First-principles data

- InGa$_{2}$Al$_{3}$N$_{6}$ [#8], at 8 GPa: MACE-MPA-0 (machine-learned potential) volume per atom 11.3 Å^3/atom